Simulation summary

Compound; Symmetry; Case; Method; Result; measured
zinc-blende SiC; -; +4.5% biaxial strain in the (110) plane, other dimensions held; RPBE; "hole mass (harmonic mean over directions) 0.479 m_e; energy relative to the unstrained cell 66.73 meV/atom; mean in-plane stress, positive in tension 20.39 GPa"; unstrained SiC (3C, F-43m): hole mass 0.45 m_e
GeSiC2; P-4m2, No. 115; +1% uniaxial strain along [001]; GFN1-xTB (tight binding); "hole mass (harmonic mean over directions) 0.652 m_e; energy relative to the unstrained cell 0.839 meV/atom; uniaxial stress, positive in tension 2.277 GPa"; -